DFT results

the intermediate in the aqueous cleavage of the Si-Br bond of Si(SiH3)3-Br (a cluster model of silicon after a halogen's etch) by acid hydrolysis with H3O⁺ (6 further explicit waters, etchant at 1 mol/L, associative path; at this point: adduct) was studied in ωB97M-V/SMD//B3LYP-D4, where its WBI of the Si–Br bond to the leaving group equals 0.28, its net atomic charge of the silicon centre from intrinsic atomic orbitals equals 0.33 e, its q_IAO(leaving Br) equals -0.68 e and its Si-O WBO (newly formed bond) equals 0.46.